Computed values

[r2SCAN+rVV10] MoZrSeTe3 (P3m1), +2.25% shear strain between [11-20] and [0001]: average distance from each atom to its closest neighbor = 2.742 angstrom, minimum first-shell distance around Se = 2.657 angstrom, maximum first-shell bond length around selenium = 2.672 angstrom
[PBEsol] Cu2USr2S5 (C2/m, no. 12), +4.5% shear strain between [001] and [010]: average distance from each atom to its closest neighbor = 2.450 angstrom, minimum first-shell distance around Sr = 2.899 angstrom, maximum first-shell bond length around strontium = 3.622 angstrom
[r2SCAN] Mo3Hf4 (R-3m, no. 166), on the lattice of Nb4Mo3: average distance from each atom to its closest neighbor = 2.756 angstrom, average distance from the Hf site to its 8 nearest neighbors = 2.799 angstrom
[r2SCAN+D3(BJ)] ScSe3 (Cmcm, no. 63), +2.4% uniaxial strain along [010], other dimensions held: average distance from each atom to its closest neighbor = 2.738 angstrom, minimum first-shell distance around Sc = 2.800 angstrom, maximum first-shell bond length around scandium = 2.965 angstrom
[r2SCAN] δ-Ni2Al3, +3% shear strain between [1-100] and [11-20]: average distance from each atom to its closest neighbor = 2.405 angstrom, minimum first-shell distance around Ni = 2.393 angstrom, maximum first-shell bond length around nickel = 2.747 angstrom
[PBEsol] Nb2Co7 (C2/m), +1.6% biaxial strain in the (100) plane, other dimensions held: average distance from each atom to its closest neighbor = 2.382 angstrom, minimum first-shell distance around Co = 2.256 angstrom, maximum first-shell bond length around cobalt = 2.774 angstrom
[HSE06] CaSrCsO6Br (R3, no. 146), on the lattice of CsSrCaO6I: average distance from each atom to its closest neighbor = 2.016 angstrom, average distance from the Br site to its 6 nearest neighbors = 1.800 angstrom
[PBEsol] MgCaLi2Br6 (R3, no. 146), on the lattice of Li2CaMgCl6: average distance from each atom to its closest neighbor = 2.517 angstrom, average distance from the Br site to its 4 nearest neighbors = 2.597 angstrom
[HSE06] BiGa2Ir4Nb4Sb (I-4, no. 82), +4.5% shear strain between [110] and [001]: average distance from each atom to its closest neighbor = 2.575 angstrom, minimum first-shell distance around Nb = 2.519 angstrom, maximum first-shell bond length around niobium = 3.131 angstrom
[r2SCAN] Pb2RuCaO6 (R-3, no. 148), +4.5% uniaxial strain along [1-100], other dimensions held: average distance from each atom to its closest neighbor = 2.083 angstrom, minimum first-shell distance around O = 1.923 angstrom, maximum first-shell bond length around oxygen = 1.956 angstrom
[r2SCAN] Zn3Pt12Cr (P4/mmm, no. 123), -1.5% biaxial strain in the (001) plane, other dimensions held: average distance from each atom to its closest neighbor = 2.713 angstrom, minimum first-shell distance around Zn = 2.713 angstrom, maximum first-shell bond length around zinc = 2.762 angstrom
[r2SCAN] Mg2As2O7 (C2/m), on the lattice of Mg2Ta2O7: average distance from each atom to its closest neighbor = 1.797 angstrom, average distance from the As site to its 5 nearest neighbors = 1.887 angstrom
[PBEsol] ZrO2 (P3121), on the lattice of TiO2: average distance from each atom to its closest neighbor = 1.950 angstrom, average distance from the Zr site to its 4 nearest neighbors = 1.952 angstrom
[PBEsol] Pd2Pt3Fe2 (C2/m, no. 12), spins 120° spiral: average distance from each atom to its closest neighbor = 2.665 angstrom
[r2SCAN] Ni6Ti4ScMg (I4/mmm, no. 139), -2.4% uniaxial strain along [110], other dimensions held: average distance from each atom to its closest neighbor = 2.533 angstrom, minimum first-shell distance around Ni = 2.451 angstrom, maximum first-shell bond length around nickel = 3.022 angstrom
[PBEsol] Ni8Co2Ir (C2/m, no. 12), -3% uniaxial strain along [010], other dimensions held: average distance from each atom to its closest neighbor = 2.412 angstrom, minimum first-shell distance around Ni = 2.402 angstrom, maximum first-shell bond length around nickel = 2.564 angstrom